MACE-MPA-0 (machine-learned potential) predicts that europium cobalt antimonide (EuCo4Sb3) (space group P4/mmm) (remark: without LO-TO splitting) has a highest Γ-point phonon frequency of 233 cm^-1. HISS gives Hg2MgTe3 (space group P-3m1) (remark: without LO-TO splitting) a highest Γ-point phonon frequency of 189 cm^-1.